Crystal & Space group & System & Method & Remark & ⁹¹Zr isotropic hyperfine coupling constant [MHz] \\
\hline
monoclinic ZrO$_{2}$ & - & Zr-site Ge neighboring Zr-site Ge (GeZr–GeZr), charge +1, spin 1/2, about Ci symmetry, nucleus: Zr with 7 O at 2.05 to 2.30 Å, 4.52 Å from the atom with the most spin, mean of 2 alike & r²SCAN on HSE06 geometries & the isotropic part is numerically unsure by about 3 MHz; the isotropic part lacks core polarization; in a test radical the isotropic part was over 25% off the all-electron value & -0.71 \\
ordered Hf$_{0.5}$Zr$_{0.5}$O$_{2}$ & Pc, monoclinic & Hf-site W neighboring the Hf vacancy (WHf–VHf), polar orthorhombic phase, Hf and Zr in alternate (001) planes, charge -3, spin 1/2, about C1 symmetry, nucleus: Zr with 7 O at 2.04 to 2.27 Å, 3.49 Å from the atom with the most spin & r²SCAN on HSE06 geometries & hardly checked against measurements for such a metal; the isotropic part is numerically unsure by about 3 MHz; the isotropic part lacks core polarization; in a test radical the isotropic part was over 25% off the all-electron value & -5.23 \\